Simulation summary

r2SCAN gives ScGa3Se4Te2 (C2) (remark: doubtful: the cell and its end members may not have kept one structure) an energy of mixing from Sc2Se2Te and Ga2Se2Te in the Immm structure of 58.22 meV/atom.